Computed values

| compound | system | method | remark | adsorbate-induced vacuum level shift relative to the adsorbate-free surface [eV] |
|---|---|---|---|---|
| NH2/H-terminated AlN(10-10) (one NH2 on each top-layer Al, one H on each top-layer N) | intact adsorbed AlMe2Cl, surface concentration Γ = 1.08 nm⁻² | r2SCAN on r2SCAN+rVV10 geometries | - | 1.01 |
| bixbyite-phase In2O3(111) after hydroxylation, with 3.4 OH/nm² in bridging positions | reacted HF (split into F (on In) and H (on O)), surface concentration Γ = 0.56 nm⁻² | r2SCAN on r2SCAN+rVV10 geometries | other products may be lower | 0.33 |
| hydroxylated w-ZnO(0001) with a bridging OH coverage of 5.6 nm⁻² | adsorbed product of the step O-InEt2* + H2O → O-InEt(OH)* + C2H6 (earlier: InEt3 binds at O-H and loses Et as C2H6), surface concentration Γ = 0.92 nm⁻² | r2SCAN on r2SCAN+rVV10 geometries | the slab has an unscreened polarization field; the product may have lower forms | 0.71 |
| Si(110) slab with every first-layer Si singly terminated by H | reacted Cl2 (split into 2 × Cl (on Si)), surface concentration Γ = 0.80 nm⁻² | r2SCAN on r2SCAN+rVV10 geometries | other products may be lower | 0.36 |
| hydroxylated monoclinic HfO2(-111), with 2.3 terminal OH, 2.3 bridging OH and 2.3 H2O per nm² | adsorbed product of the step O-H* + AlMe2(OiPr) → O-AlMe(OiPr)* + CH4, coverage 0.76 per nm² | r2SCAN on r2SCAN+rVV10 geometries | the product may have lower forms | -0.15 |
| bare (10-10) face of beta-Si3N4 | intact adsorbed HF, surface concentration Γ = 0.76 nm⁻² | r2SCAN on r2SCAN+rVV10 geometries | at best metastable, as a reacted form is lower | -0.49 |
| hydroxylated anatase TiO2(001), with 4.7 terminal OH per nm² | intact adsorbed BF3, coverage 0.78 per nm² | r2SCAN on r2SCAN+rVV10 geometries | the real surface's full reconstruction is left out | 0.70 |
| clean a-Al2O3 slab | intact adsorbed InMe3, surface concentration Γ = 0.90 nm⁻² | r2SCAN on r2SCAN+rVV10 geometries | one small patch, and a learned potential made the glass; partly dissociated, with a bond stretched by over 18%; at best metastable, as a reacted form is lower | -0.70 |
| pristine GaAs (110) facet | adsorbed atomic O, surface concentration Γ = 0.74 nm⁻² | r2SCAN on r2SCAN+rVV10 geometries | a bond of the surface opens | 0.10 |
| clean (-111) face of ZrO2 in the monoclinic phase | intact adsorbed W(CO)6, surface concentration Γ = 0.75 nm⁻² | r2SCAN on r2SCAN+rVV10 geometries | - | 0.57 |
| Ge(100)-p(2×2) (clean, buckled dimers) | intact adsorbed Si2Cl6, surface concentration Γ = 0.78 nm⁻² | r2SCAN on r2SCAN+rVV10 geometries | at best metastable, as a reacted form is lower | 0.53 |
| pristine Cu2O (111) facet | reacted SiH2Cl2 (split into ClH2Si (on Cu and O) and Cl (on Cu)), surface concentration Γ = 0.81 nm⁻² | r2SCAN on r2SCAN+rVV10 geometries | another termination may be more stable; the surface is metastable, as it has a lower form; includes a rearrangement of the slab; other products may be lower | -0.12 |
| sphalerite-type ZnS(110) with one H2S for each top-layer Zn, one third of them dissociated into SH and H | reacted HNMe2 (turned into C2H8N (with H from the slab, with no bond to the surface)), surface concentration Γ = 0.82 nm⁻² | r2SCAN on r2SCAN+rVV10 geometries | the surface is metastable, as it has a lower form; other products may be lower | -0.58 |
| GaN(0001), with OH on three in four of the top Ga atoms and H2O on the rest | adsorbed product of the step O-H* + ZnEt2 → O-ZnEt* + C2H6, coverage 0.95 per nm² | r2SCAN on r2SCAN+rVV10 geometries | the slab has an unscreened polarization field; the surface is metastable, as it has a lower form; the product may have lower forms | 0.29 |
| 4H-SiC(000-1), with one H on each top C atom | reacted O2 (turned into HO2 (with H from the slab, on C)), coverage 1.02 per nm² | r2SCAN on r2SCAN+rVV10 geometries | other products may be lower | 0.14 |
| hydroxyl-terminated hexagonal La2O3(0001) with a surface OH density of 10.0 nm⁻² | intact adsorbed aniline, surface concentration Γ = 0.83 nm⁻² | r2SCAN on r2SCAN+rVV10 geometries | one of several forms of this termination; the surface is metastable, as it has a lower form; a bond of the surface opens | 0.08 |